At the DFT-LDA level, Hf$_{3}$GeO$_{8}$ (space group C2/m) shows a V/N of 11.4 Å³/atom.